Calculated properties

gas-phase oxidative addition of HI to Cu(acac) to give CuH(acac)I, acac: acetylacetonate / ωB97X-D3(BJ) (remark: a species has a lower, rearranged form; a species is a high-lying triplet, not what would really form) / d(I–H) of the broken bond in the product 2.64 angstrom / residual I···H Mayer bond order in the product after cleavage of that bond 0.15 / length of the new copper–iodine bond in the reaction product 2.46 angstrom / Mayer bond order of the new Cu-I bond in the product 0.99 / length of the new copper–hydrogen bond in the reaction product 1.78 angstrom / Mayer bond order of the new Cu-H bond in the product 0.42